* bare (0001)-oriented Ru, band of the bend of NH bonded to N and two Ru (the lower in wavenumber of 2 such; one mode per cell) at the reacting site after the step N2H4 → NHNH2* + H* (N2H4 dissociates at a bond to H), simulation cell of 1.0 nm²: rev-vdW-DF2 (remark: not checked against measurements; the product may have lower forms) infrared intensity (per cell, field normal to the surface) 0.0 km/mol
* amorphous form of InGaZnO₄, Zn atom (with a share of the trapped electrons; neighbours O at 1.99, 2.02 and 2.03 Å; nearest metal In at 2.55 Å; 5.51 Å from the defect) at interstitial H (charge -1; as a hydroxyl; nearest metals Zn at 2.5 Å, Ga at 2.6 Å, Ga at 2.6 Å, Zn at 2.7 Å and In at 3.0 Å): r2SCAN meta-GGA (remark: not checked against measurements; a learned potential made the glass; it may ionize in a larger cell; metals trap two of the electrons, and in HSE06 such forms are almost never as stable as charge +1; includes a lasting rearrangement of the glass; without the cell's charged background, about 0.2 eV higher per unit of positive charge; with the core hole its sign may differ) initial-state Zn 1s binding-energy shift (relative to its element's mean in the defect-free film) 0.71 eV, initial-state Zn 1s binding-energy shift (relative to the same atom without the defect) 0.52 eV
* non-crystalline Al₂O₃ with 7.2 surface OH groups per square nanometer, reaction Ru(PhEt)(Et-chd) → Ru(PhEt)* + Et-chd (Ru(PhEt)(Et-chd) = (1-ethyl-1,4-cyclohexadiene)(ethylbenzene)ruthenium), 1.11 nm² periodic slab, gas held at 10 Pa: transition-state theory on r2SCAN+rVV10 (remark: this method missed its lab check on sticking probabilities; a lower path may exist; an upper limit; from a constrained structure, not a true saddle; one patch of a glass that a learned potential made; the slab has a lower form; with estimated vibrations) Arrhenius activation energy of the reaction from the adsorbed state (250 °C) 2.52 eV, log10 of the prefactor of the reaction from the adsorbed state in s⁻¹ (250 °C) 12.3, log10 of the rate constant of the reaction from the adsorbed state in s⁻¹ (250 °C) -12.1, log10 of the reaction probability per collision (250 °C) -20.4
* Bi6/H-Si(111), with one H on every top Si atom, lowest total energy among the structures sampled, no cluster-surface reaction: rev-vdW-DF2 (remark: the same calculation in r2SCAN+rVV10 missed its lab check) binding energy per atom against free atoms (positive if bound) 2.32 eV, energy to split into adsorbed clusters of 4 and 2 atoms 1.31 eV, energy to split into adsorbed clusters of 3 and 3 atoms 2.62 eV
* wurtzite Al₀.₇₅Sc₀.₂₅N(0001) film sandwiched between two Ni(111) electrodes under short-circuit boundary conditions, 8 cation layers thick, ordered alloy with minority cations in zigzag chains, fcc Ni strained to match the film, abrupt interfaces, single domain: PBEsol on r2SCAN+rVV10 geometries (remark: the same calculation in HSE06 missed its lab check) electron barrier (interface that the polarization points away from) 1.76 eV, electron barrier (interface that the polarization points toward) 2.04 eV, hole barrier (interface that the polarization points away from) 1.83 eV, hole barrier (interface that the polarization points toward) 1.55 eV
* amorphous In-Ga-Zn-O (In:Ga:Zn = 1:1:2), O atom (bonded to 2 Ga and 1 Zn; 2.97 Å from the defect) at an O vacancy holding one H (charge +1; as H on metal; the missing O was bonded to 2 Ga and 1 Zn; nearest metals Ga at 1.7 Å, Ga at 1.9 Å, Zn at 2.0 Å, In at 3.2 Å and Zn at 3.4 Å): HSE06 on r2SCAN geometries (remark: such values missed their lab check; a learned potential made the glass) quadrupole coupling C_Q of ¹⁷O 4.86 MHz
* alpha-cristobalite SiO₂ (101) surface carrying 4.9 × 10¹⁴ single silanols/cm², band of the Si-O stretch of OH bonded to Si (mixed with the motion of the slab's own bonds; bend of OH bonded to Si; the higher in wavenumber of 2 such; one mode per cell) at the reacting site before the step O-MoCl4* + H2O → O-MoCl3(OH)* + HCl (earlier: MoCl5 binds at O-H and loses Cl as HCl), simulation cell of 1.6 nm²: DFT (PBEsol) (remark: such values missed their lab check in r2SCAN+rVV10) harmonic wavenumber 950 cm-1
* wurtzite Al₀.₆₇Sc₀.₃₃N doped with 16.7% Lu on the cation sites, zero external stress, random alloy modelled by one Al₂₄Sc₁₆Lu₈N₄₈ SQS: r2SCAN+rVV10 mean Born effective charge of Al (perpendicular to c) 2.70 e, mean Born effective charge of Al (along c) 2.75 e, mean Born effective charge of Sc (perpendicular to c) 3.03 e, mean Born effective charge of Sc (along c) 3.32 e, mean Born effective charge of Lu (perpendicular to c) 2.87 e, mean Born effective charge of Lu (along c) 3.24 e
* anatase titanium dioxide [I4₁/amd], Cl hopping between interstitial positions, path: the lowest for long-range travel within one plane, charge +1: HSE06 hybrid DFT (remark: a rival form or path lies close; a loosely converged saddle; not checked against measurements) lowest principal value of the saddle's elastic dipole less the ground state's orientation average (positive if it expands the crystal) -9.0 eV, middle principal value of the saddle's elastic dipole less the ground state's orientation average (positive if it expands the crystal) 6.1 eV, highest principal value of the saddle's elastic dipole less the ground state's orientation average (positive if it expands the crystal) 16.3 eV
* one Pd adatom on unsupported pentagonal single-layer PdS₂: rev-vdW-DF2 (remark: not checked against measurements) formation energy when neutral (from fcc Pd) 1.60 eV, formation energy when neutral (S-rich) 2.18 eV, formation energy when neutral (Pd-rich) 1.60 eV
* gas-phase reaction RuCp2 + H2 → RuCpH + CpH: transition-state theory on ωB97M-V//PBE0-D3(BJ) (remark: not checked against measurements; the saddle lies below the separated products; oxidative addition wasn't searched) log10 of the rate per molecule in s⁻¹ under 100 Pa of the co-reactant (200 °C) -27.4, log10 of the rate per molecule in s⁻¹ under 100 Pa of the co-reactant (300 °C) -20.6, log10 of the rate per molecule in s⁻¹ under 100 Pa of the co-reactant (400 °C) -15.9
* baddeleyite-type hafnium oxide, Li replacing Hf, charge -2, spin 1/2, about C1 symmetry, nucleus: Hf with 7 O at 2.04 to 2.26 Å, 4.76 Å from the atom with the most spin: HSE06 hybrid DFT (remark: this charge is never the stable one; the isotropic part lacks core polarization) principal ¹⁷⁷Hf hyperfine value (smallest in size) 0.34 MHz, principal ¹⁷⁷Hf hyperfine value (middle in size) 0.38 MHz, principal ¹⁷⁷Hf hyperfine value (largest in size) 1.94 MHz
* freestanding (011)-oriented ZrO₂ thin film 8 cation layers thick, cut from the ferroelectric orthorhombic Pca2_1 phase, P ∥ c, 3 H₂O(ads) per face and 1 H⁺ transferred (+ face → − face) per 38 Å² cell: r2SCAN on r2SCAN+rVV10 geometries (remark: not checked against measurements) surface energy (mean of both faces, relative to the crystal and free H2O at 0 K) -0.16 J/m², energy relative to the bulk monoclinic (P21/c) phase and free H2O at 0 K 3.8 meV per cation, energy of the crystal that it was cut from relative to the bulk monoclinic (P21/c) phase 50.0 meV per cation
* initially bare cubic TaN(100), after replacing 10.4 N per nm² by O, cell area 0.77 nm²: r2SCAN+rVV10 (remark: a rebuilt layer, which a real surface needn't reach; the starting surface has a lower form) mean Bader charge (added O bonded to 3 Ta) -1.26 e, mean O-Ta bond length (added O bonded to 3 Ta) 2.084 Å
* non-crystalline Ta₂O₅ with 4.7 surface OH groups per square nanometer, reaction Hf(NMe2)4 → HfC8H24N4(H2)* (in which the surface's O-H bond parts, with what it took from the surface in brackets; Hf(NMe2)4 = tetrakis(dimethylamido)hafnium) at a full inhibitor layer of trimethoxy(propyl)silane (bound by Si(nPr)(OMe)3 + H* → SiC5H13O2* + CH4O; 1.6 per nm²), supercell area of 1.27 nm²: optB88-vdW//r2SCAN+rVV10 (remark: not checked against measurements; one patch of a glass that a learned potential made; the slab has a lower form) reaction energy (from the separated reactants to the adsorbed products) -1.20 eV
* surface reaction Ta(CH₃)₂* + H* → Ta(CH₃)* + CH₄* on the Si-terminated TaSi₂(101̄2) surface: optB88-vdW//rev-vdW-DF2 (remark: the same calculation in rev-vdW-DF2 missed its lab check) activation barrier from the separately adsorbed reactants 0.77 eV
* amorphous Si₃N₄ film surface with NH₂ and NH site densities of 4.3 and 4.3 nm⁻², respectively, reaction N-H* + HfCl4 → N-HfCl3* + HCl at a full inhibitor layer of butyltrihydroxysilane (bound by Si(nBu)(OH)3 + NH2* → SiC4H11O3* + NH3; 3.4 per nm²), less one molecule per cell,, 1.16 nm² periodic slab, gas held at 10 Pa: transition-state theory on rev-vdW-DF2//r2SCAN+rVV10 (remark: not checked against measurements; an unconfirmed saddle; its edge-sharing tetrahedra may be unusually reactive; one patch of a glass that a learned potential made; the reference layer relaxed to a lower form; the slab has a lower form; with estimated vibrations) log10 of the rate constant of the reaction from the adsorbed state in s⁻¹ (250 °C) -3.3
* fully strained Si₀.₇₅Ge₀.₂₅(001)-(2×1) on the Si lattice, H-covered, in-plane strain −1.0%, reaction Ge2H6(g) + H* → GeH3* + GeH4(g) (exchange with a surface group; the molecule's Ge atom gives one of its own H atoms to the leaving group, and takes the surface's) at a surface Si atom, surface supercell of 2.36 nm²: ωB97M-V//r2SCAN+rVV10 with a CCSD(T) cluster correction (remark: not checked against measurements; one random arrangement of the alloy) adsorption energy before reaction (negative if bound) -0.48 eV, reaction energy (from the separated reactants to the separated products) -0.18 eV, reaction energy (from the separated reactants to the adsorbed products, before desorption) -0.39 eV, desorption energy of the gaseous product 0.21 eV
* gaseous InFCl2⁺, doublet, cation of: dichlorofluoroindium: ωB97X-D3(BJ) Hirshfeld charge on the In atom 1.03 e, Hirshfeld charge on the F atom -0.24 e, Hirshfeld charge on each Cl atom 0.10 e, Hirshfeld spin population on the In atom 0.00, Hirshfeld spin population on the F atom 0.00, Hirshfeld spin population on each Cl atom 0.50
* PO on the (111) surface of platinum: rev-vdW-DF2 (remark: this method missed its lab check) formation energy (against H2O(g), PH3(g) and H2(g)) -2.30 eV
* Pt₂In₃ [P3̄m1], r2SCAN lattice parameters and atomic positions: DFT (PBEsol) mean Fermi velocity 10.1 ×10⁵ m/s
* superlattice built from repeated rutile TiO₂/GeO₂ (100) bilayers, 1 and 1 cation planes in turn, stress-free, space group Cmmm, the ideal rutile cell's axes: DFT (PBEsol) (remark: the same calculation in PBEsol on the r2SCAN+rVV10 structure missed its lab check) optical permittivity along a 5.53, optical permittivity along b 5.53, optical permittivity along c 6.78
* one Ti atom on free-standing pristine monolayer h-BN, at 2% biaxial tension: rev-vdW-DF2 on r2SCAN+rVV10 geometries (remark: not checked against measurements; assumes that the spin changes freely) barrier to pass through the sheet from where it lands 4.58 eV
* hydrogen–argon neutral-atom pair in isolation, lowest-energy state found, with respect to the isolated atoms: scalar-relativistic CCSD(T) (remark: not checked against measurements) interaction energy (2 Å apart) 0.406 eV, interaction energy (2.2 Å apart) 0.219 eV, interaction energy (2.4 Å apart) 0.112 eV, interaction energy (2.6 Å apart) 0.053 eV
* the reaction Rh(hfac)(CO)2(g) + CH3CH(CH3)OH(g) → Rh(s) + 1/2 Hhfac(g) + CH3C(CH3)O(g) + CHF3(g) + 1/4 C2H4(g) + 3 CO(g), Hhfac: hexafluoroacetylacetone (enol), hfac: hexafluoroacetylacetonate: rev-vdW-DF2 (remark: this method missed its lab check, putting depositions too far uphill) electronic reaction energy 2.39 eV, reaction free energy with each gas at 1 bar (200 °C) -0.78 eV, reaction free energy with each gas at 1 bar (300 °C) -1.38 eV, reaction free energy with each gas at 1 bar (400 °C) -1.96 eV
* BaIrP [P2₁3], r2SCAN lattice parameters and atomic positions: r2SCAN meta-GGA ballistic conductance per area (across the (001) plane) 0.190 ×10¹⁵ S/m², ballistic conductance per area (across the (110) plane) 0.196 ×10¹⁵ S/m², ballistic conductance per area (across the (111) plane) 0.205 ×10¹⁵ S/m²
* nitrided SiO2 on Si(001), mean line of the regular Si atoms inside the amorphous SiO2 in a stack: HSE06 ΔSCF (remark: one small model of the interface; the frozen core made Si's shifts 12% too large in test molecules; includes this model's interface dipole) core-level Si 2p binding-energy shift (relative to the mean line inside the Si) 4.03 eV
* electron-impact ion-pair formation from gas-phase SiHClI₂ giving SiHI₂⁺ and Cl⁻: ωB97M-V//ωB97X-D3(BJ) (remark: not checked against measurements) thermochemical threshold energy at 0 K 8.28 eV
* gaseous trihydrido(trimethylamine)aluminium (AlH3(NMe3)), N atom (bonded to 3 C and Al), isolated molecule: PBEsol ΔSCF on r2SCAN+rVV10 geometries (remark: its lab check passed, but lacked some of these elements) core-level N 1s binding energy (from the vacuum level, calibrated to one measured line) 406.71 eV, core-level N 1s binding-energy shift (relative to N bonded to 3 H in gaseous NH3) 1.19 eV
* bare (010) surface of NiSi (space group Pnma, b < a and b < c), O atom (bonded to N, and to Si of the surface) of intact adsorbed Co(CO)3(NO), surface concentration Γ = 0.89 nm⁻²: r2SCAN ΔSCF on r2SCAN+rVV10 geometries (remark: not checked against measurements; the thin slab distorts; the surface is metastable, as it has a lower form; partly dissociated, with a bond stretched by over 18%; a bond of the surface opens) core-level O 1s binding-energy shift (relative to O bonded to N in gaseous Co(CO)3(NO), after adding the adsorbate-free surface's work function) -4.42 eV, initial-state part of the O 1s shift (relative to O bonded to N in gaseous Co(CO)3(NO), after adding the adsorbate-free surface's work function) -2.18 eV, final-state (screening) part of the O 1s shift (relative to O bonded to N in gaseous Co(CO)3(NO), after adding the adsorbate-free surface's work function) -2.24 eV
* the gas-phase reaction HfCpCl3 + Si(OH)(CH3)(OSiH3)2 → Hf(OSi(CH3)(OSiH3)2)CpCl2 + HCl, second reactant: a molecular model of a silanol beside a methyl; surface modeled: a low-k organosilicate: ωB97X-D3(BJ) activation entropy at 298 K and 1 bar (from separated reactants, singlet path) -234.7 J/(mol K), zero-point contribution to the activation enthalpy (from separated reactants, singlet path) -5.4 kJ/mol
* ruthenium–tin neutral-atom pair in isolation, lowest-energy state found, μ > 0 for Sn(δ+) polarity: scalar-relativistic r2SCAN dipole moment (1.4 Å apart) 0.07 D, dipole moment (1.5 Å apart) 0.11 D, dipole moment (1.6 Å apart) 0.09 D, dipole moment (1.8 Å apart) -0.39 D, dipole moment (2 Å apart) -0.83 D, dipole moment (2.2 Å apart) -0.93 D